First-principles data

According to r2SCAN+rVV10 with HSE06 band edges, the Fm-3m SrO(100)/I4/mmm Ba4As2O(001) heterointerface, fit 2 has a VBM of SrO relative to Ba4As2O of -2.27 eV and a CBM of SrO relative to Ba4As2O of 1.38 eV. At the r2SCAN+rVV10 with HSE06 band edges level, the F-43m CdS(110)/Pnma ScAlO3(100) heterointerface shows a VBM of CdS relative to ScAlO3 of 2.00 eV and a CBM of CdS relative to ScAlO3 of -2.43 eV. According to r2SCAN+rVV10 with HSE06 band edges, F-43m ScNiSb(110) on F-43m YNiSb(110) has a VBM of ScNiSb relative to YNiSb of 0.148 eV and a CBM of ScNiSb relative to YNiSb of 0.108 eV. According to r2SCAN+rVV10 with HSE06 band edges, I4/mmm Sr3Ti2O7(001) on P42/nmc HgI2(001) has a VBM of Sr3Ti2O7 relative to HgI2 of 0.252 eV and a CBM of Sr3Ti2O7 relative to HgI2 of 1.93 eV. According to r2SCAN+rVV10 with HSE06 band edges, the C2/m Y2Si2O7(010)/C2/m In2Ge2O7(010) heterointerface, fit 2 has a VBM of Y2Si2O7 relative to In2Ge2O7 of 0.315 eV and a CBM of Y2Si2O7 relative to In2Ge2O7 of 3.06 eV. According to r2SCAN+rVV10 with HSE06 band edges, the P63/mmc MoS2(0001)/P42/mnm MnO2(110) heterointerface has a VBM of MoS2 relative to MnO2 of 1.11 eV and a CBM of MoS2 relative to MnO2 of 0.779 eV. At the r2SCAN+rVV10 with HSE06 band edges level, the F-43m AlSb(110)/F-43m SiC(110) heterointerface shows a VBM of AlSb relative to SiC of 1.46 eV and a CBM of AlSb relative to SiC of 0.794 eV. At the r2SCAN+rVV10 with HSE06 band edges level, the Fm-3m CaF2(110)/R-3m RbPrSe2(10-14) heterointerface, fit 2 (remark: 4f levels left out) shows a VBM of CaF2 relative to RbPrSe2 of -5.05 eV and a CBM of CaF2 relative to RbPrSe2 of 1.93 eV. At the r2SCAN+rVV10 with HSE06 band edges level, the P4/nmm BiOCl(001)/F-43m GaAs(100) heterointerface, fit 2 shows a VBM of BiOCl relative to GaAs of -3.42 eV and a CBM of BiOCl relative to GaAs of -1.36 eV. According to r2SCAN+rVV10 with HSE06 band edges, the P63mc AlN(10-10)/P63mc BeO(10-10) heterointerface has a VBM of AlN relative to BeO of 1.82 eV and a CBM of AlN relative to BeO of -2.14 eV. At the r2SCAN+rVV10 with HSE06 band edges level, I41/amd TiO2(101) on Pna21 CdP2(100), fit 2 shows a VBM of TiO2 relative to CdP2 of -3.03 eV and a CBM of TiO2 relative to CdP2 of -1.55 eV. According to r2SCAN+rVV10 with HSE06 band edges, the Fm-3m NaF(100)/Cmc21 Rb2S3(110) heterointerface has a VBM of NaF relative to Rb2S3 of -4.36 eV and a CBM of NaF relative to Rb2S3 of 2.08 eV. At the r2SCAN+rVV10 with HSE06 band edges level, the Fm-3m BaF2(110)/P-43m Cu3TaS4(110) heterointerface shows a VBM of BaF2 relative to Cu3TaS4 of -3.83 eV and a CBM of BaF2 relative to Cu3TaS4 of 2.16 eV. At the r2SCAN+rVV10 with HSE06 band edges level, the F-43m ZnSe(110)/Pnma MoO3(100) heterointerface shows a VBM of ZnSe relative to MoO3 of 2.63 eV and a CBM of ZnSe relative to MoO3 of 1.76 eV. According to r2SCAN+rVV10 with HSE06 band edges, the Fm-3m BaO(100)/P4/nmm SnO(001) heterointerface has a VBM of BaO relative to SnO of -0.355 eV and a CBM of BaO relative to SnO of 2.63 eV. According to r2SCAN+rVV10 with HSE06 band edges, the P63/mmc BN(0001)/I-42d AgAlS2(110) heterointerface, fit 2 has a VBM of BN relative to AgAlS2 of -0.0134 eV and a CBM of BN relative to AgAlS2 of 2.31 eV.